{"compound": "4H-SiC", "space_group": "P63mc", "system": "Al on Si's site next to Mg on Si's site, in its lowest form at each charge", "method": "HSE06", "remark": "the spin is unsure; not checked against measurements", "defect level E(0/-1) − E_v, hydrostatic strain with ΔV/V₀ = -1.5% [eV]": 0.739, "defect level E(0/-1) − E_v, hydrostatic strain with ΔV/V₀ = +1.5% [eV]": 0.731, "defect level E(0/-1) − E_v, (001) biaxial strain of -2% [eV]": 0.741, "defect level E(0/-1) − E_v, (001) biaxial strain of +2% [eV]": 0.580, "Fermi level above E_V at which the stable charge state changes between 0 and -1, for the lowest-energy defect orientation at -1% strain under uniaxial stress along [100] [eV]": 0.667, "Fermi level above E_V at which the stable charge state changes between 0 and -1, for the lowest-energy defect orientation at +1% strain under uniaxial stress along [100] [eV]": 0.658}